Calculated properties

- Ti<sub>2</sub>MnCo in Fm-3m, no. 225: PBEsol density of states within about 0.4 eV of the Fermi energy 0.565 states/eV per atom
- ZrTiTe4, Nb substituting for Zr in a sheet, 16.7% Nb: PBEsol density of states within about 0.4 eV of the Fermi energy 0.487 states/eV per atom
- MnCoFeNi<sub>5</sub> in P4/mmm, no. 123: PBE density of states within about 0.4 eV of the Fermi energy 1.219 states/eV per atom, spin polarization ratio near the Fermi energy -46.69 %, maximum local spin moment 2.954 μ_B
- ordered Hf<sub>0.25</sub>Zr<sub>0.5</sub>Ti<sub>0.25</sub>N in Pmm2, no. 25, neutral zirconium-on-titanium antisite defect, calculated in a cell of 32 atoms: PBE density of states within about 0.4 eV of the Fermi energy 0.293 states/eV per atom
- NbMoS<sub>2</sub>Se<sub>2</sub> in P3m1, no. 156: rev-vdW-DF2 (remark: doubtful: the average over energy may be far from the value at the Fermi level itself, and can even change the other way) density of states within about 0.4 eV of the Fermi energy 0.384 states/eV per atom
- Hf<sub>2</sub>W<sub>3</sub>Ti<sub>3</sub>Si<sub>8</sub> in Pmm2, no. 25: PBEsol density of states within about 0.4 eV of the Fermi energy 0.531 states/eV per atom
- NbMo<sub>3</sub>Se<sub>8</sub> in P-6m2, no. 187, tantalum dopant on a niobium site, 1/4 substitution: GFN1-xTB (tight binding) density of states within about 0.4 eV of the Fermi energy 0.262 states/eV per atom
- ordered MoS<sub>0.25</sub>Se<sub>0.25</sub>Te<sub>1.5</sub>, neutral tellurium-on-molybdenum antisite defect (next to 2 Mo, 1 Se and 5 Te) in a sheet, calculated in a cell of 24 atoms: PBEsol density of states within about 0.4 eV of the Fermi energy 0.411 states/eV per atom
- pyrite-type PdSe<sub>2</sub>, copper dopant on a palladium site, 1/8 substitution: PBEsol density of states within about 0.4 eV of the Fermi energy 0.561 states/eV per atom
- Ta<sub>2</sub>Mo<sub>2</sub>CN<sub>3</sub> in P3m1, no. 156, bismuth dopant on a molybdenum site (site 1 of 2), 25% Bi-doped: WC density of states within about 0.4 eV of the Fermi energy 0.369 states/eV per atom
- GeSi<sub>4</sub>C in Imm2, no. 44: GFN1-xTB (tight binding) density of states within about 0.4 eV of the Fermi energy 0.090 states/eV per atom
- ordered W<sub>0.5</sub>Mo<sub>0.5</sub>S<sub>2</sub> in Cmmm, no. 65: revPBE density of states within about 0.4 eV of the Fermi energy 0.612 states/eV per atom
- Nb<sub>2</sub>W<sub>2</sub>Mo in Cm, no. 8, zirconium dopant on a niobium site (8-fold site), 25% Zr-doped: LDA density of states within about 0.4 eV of the Fermi energy 0.706 states/eV per atom
- WTiV<sub>2</sub>O<sub>8</sub> in Pm, no. 6: PBE density of states within about 0.4 eV of the Fermi energy 0.361 states/eV per atom, spin polarization ratio near the Fermi energy 68.73 %, maximum local spin moment 1.703 μ_B
- Li<sub>4</sub>CaMgSi<sub>2</sub> in R3m, no. 160, neutral calcium-on-lithium antisite defect (next to 3 Li and 3 Si), calculated in a cell of 32 atoms: PBE density of states within about 0.4 eV of the Fermi energy 0.191 states/eV per atom
- ThPt<sub>2</sub> in Fd-3m, no. 227, neutral thorium vacancy, calculated in a cell of 24 atoms: r2SCAN density of states within about 0.4 eV of the Fermi energy 0.537 states/eV per atom